Ag in Fm-3m, in shear on (001) along [110], other stresses relaxed by r²SCAN (remark: past the first instability in r2SCAN) → smallest silver–silver separation at maximum stress between atoms that were neighbours at zero strain 2.8 angstrom, length of the longest original Ag–Ag bond at the stress maximum 3.21 angstrom